First-principles data

At the rev-vdW-DF2 level, a 4-layer stack of H-MoTe2 in AbA BcB CaC AbA stacking (planes listed from the bottom, A/B/C for anions, vertical displacement field given as D/ε0, positive values point upward, atomic coordinates frozen) (remark: not checked against measurements) shows a calculated band gap at 2 V/nm of 0.519 eV.
At the rev-vdW-DF2 level, a 4-layer stack of InSe in AbbA BccB CaaC AbbA stacking (sites lettered from the bottom, anions in capitals, in an applied vertical field D/ε0, positive upward, atoms held fixed) (remark: not checked against measurements) shows a calculated band gap at 2 V/nm of 0.505 eV.
According to LDA, an antiparallel MoS2/WS2 van der Waals bilayer with stacking sequence AbA/BaB (bottom layer first) (sites listed from the bottom up, capitals for anions, layers strained to match, external perpendicular electric field D/ε_0, positive pointing up, clamped ions) (remark: not checked against measurements) has a calculated band gap at 2 V/nm of 1.157 eV.
According to r2SCAN+rVV10, AbA/CaC/AbA-stacked 3-layer WSe2 (planes listed from the bottom, A/B/C for anions, vertical displacement field given as D/ε0, positive values point upward, atomic coordinates frozen) (remark: not checked against measurements) has a calculated band gap at 2 V/nm of 1.225 eV.